Calculated properties

When a Ba_Cs center in tetragonal As3CsMg2Zn2 [P-4m2] (1 of 4 replaced) is calculated with r2SCAN meta-GGA, the lattice parameter a is 4.323 angstrom, the lattice parameter c is 10.36 angstrom, the avg. dopant–NN distance (20 neighbors) is 4.023 angstrom and the atomic volume change ΔΩ/Ω_0 is -2.997 %. We ran r2SCAN meta-GGA on Re substituting for Cu in Cu2ZnSnSe4 [I-42m] (1 in 8) and found that its lattice parameter a is 5.746 angstrom, its lattice parameter c is 11.43 angstrom, its avg. dopant–NN distance (4 neighbors) is 2.384 angstrom and its atomic volume change ΔΩ/Ω_0 is 2.055 %.